First-principles data

1. Sc₂InN₃ (P-3m1): PBEsol theoretical min. direct gap 2.062 eV
2. ScGeSbTe₄ (Cccm): SevenNet-0 (machine-learned potential) G_VRH 20.14 GPa, Young's modulus (Voigt–Reuss–Hill average) 51.83 GPa, maximum phonon frequency at Γ (simulation cell) 161.2 cm^-1, energy difference ΔE with respect to the I-4m2 ordered configuration -15.30 meV per atom, Hill-averaged Poisson ratio 0.287, polycrystalline longitudinal sound velocity 3.425 km/s
3. TaVO₅ (Pm), at 15 GPa: GW (G0W0@PBE) theoretical VBM–CBM gap 2.4 eV
4. Ag₃Cu₂NiSn₂ (Pmm2): r2SCAN maximum first-shell bond length around copper 3.063 Å
5. BaZnOSe (Pm), +3% biaxial strain in the (001) plane, other dimensions held: HSE03 theoretical VBM–CBM gap 1.9 eV
6. CaCd₂Sb₂ (P-3m1): r2SCAN lowest zone-centre optic mode frequency (negative when imaginary) 46.87 cm^-1
7. Ag11CuSn4 (Fmm2), +1.5% biaxial strain in the (010) plane: r2SCAN lattice parameter a 9.694 Å, unit-cell edge length b 11.71 Å, unit-cell edge length c 10.56 Å, ρ_calc 9.556 g/cm^3, average nearest-neighbour interatomic distance 2.900 Å, min. Ag–1NN distance 2.855 Å
8. beta-germanium(IV) nitride (P6₃/m): PBE0@PBE theoretical min. direct gap 4.051 eV
9. TeMoO₆ (P4/mbm), at 15 GPa: CHGNet 0.3.0 (machine-learned potential) V/N 12 Å³ per atom
10. ordered Ta₀.₂₅Nb₀.₇₅N (Pmm2), -0.5% biaxial strain in the (001) plane: PBEsol density of states N(E) averaged over approximately EF ± 0.2 eV 0.193 states/eV per atom, strain energy per atom 1.209 meV per atom, mean in-plane stress (negative in compression) -3.568 GPa
11. zinc blende magnesium telluride: PBE (remark: without LO-TO splitting) highest phonon wavenumber at q = 0 (without LO–TO splitting) 231 cm^-1 [measured: MgTe (phase not stated): zone-centre TO phonon = 235 cm⁻¹ (300 K, Raman spectroscopy)]
12. GeZr₂O₆ (Immm): MACE-MPA-0 (machine-learned potential) (remark: without LO-TO splitting) highest phonon wavenumber at q = 0 (without LO–TO splitting) 607 cm^-1